First-principles data

When a B atom (bonded to 3 F, and to O of the surface) of intact adsorbed BF3 on O(2×2)/Ru(0001) surface with hcp-site O at 1/4 ML coverage (adsorbed at an areal density of 0.99/nm²) is calculated with r²SCAN+rVV10, the smallest bonded B–F distance is 1.35 Å, the longest B–F bond is 1.48 Å, the length of the B-O bond to the substrate is 1.54 Å and the height relative to the topmost heavy atom of the surface before adsorption is 1.4 Å. When a B atom (bonded to 3 F, and to 2 Ru of the surface) of intact adsorbed BF3 on clean (110)-oriented RuAl surface (adsorbed at an areal density of 1.00/nm²) is calculated with r²SCAN+rVV10, the smallest bonded B–F distance is 1.38 Å, the longest B–F bond is 1.44 Å, the closest B–Ru contact distance to the surface is 2.43 Å, the maximum B–Ru bond distance to the substrate is 2.44 Å and the height relative to the topmost heavy atom of the surface before adsorption is 1.9 Å.